Calculations on a C atom (bonded to 2 H and 2 C; 3.0 Å above the adsorbate-free surface's top heavy atom) of intact adsorbed BuSH on bare cubic TaN(100), distorted (coverage 0.65 per nm²) with PBEsol ΔSCF on r2SCAN+rVV10 geometries (remark: not checked against measurements; the thin slab distorts; the surface is metastable, as it has a lower form; the slab is probably too thin, so it may be 0.4 eV off; the hole is probably overscreened in this small cell) yield a core-level C 1s binding-energy shift (relative to C bonded to 2 H and 2 C in gaseous BuSH, 1.52 and 1.53 Å from its heavy neighbours, after adding the adsorbate-free surface's work function) of -1.30 eV.